amorphous In-Ga-Zn-O (In:Ga:Zn = 1:2:1), O atom (bonded to 3 Ga; 3.21 Å from the defect) at an O vacancy (charge 0; the missing O was bonded to 1 In, 2 Ga and 1 Zn; nearest metals In at 1.4 Å, Ga at 1.8 Å, Zn at 2.5 Å, Ga at 2.5 Å and Ga at 3.5 Å)
functional: LAK on r2SCAN geometries
remark: such values missed their lab check; a learned potential made the glass
quadrupole coupling C_Q of ¹⁷O: 4.85 MHz

breakup of the free IrO(OH)⁻ ion into separated IrO and OH⁻ fragments
functional: ωB97M-V//ωB97X-D3(BJ)
remark: not checked against measurements; a ground state's spin is unsure
dissociation energy at 0 K: 4.63 eV

surface reaction CCHCHCO_ads → CHCHC_ads + CO_ads over Rh(111)
functional: RPBE//rev-vdW-DF2
activation barrier from the adsorbed reactant: 0.68 eV

gaseous AlMe(SMe), name: (methanethiolato)(methyl)aluminium
functional: ωB97M-V//ωB97X-D3(BJ)
remark: not checked against measurements
vertical ionization energy: 7.18 eV
adiabatic ionization energy: 6.36 eV
vertical electron affinity: 1.05 eV
adiabatic electron affinity: 1.47 eV
anion vertical detachment energy: 1.74 eV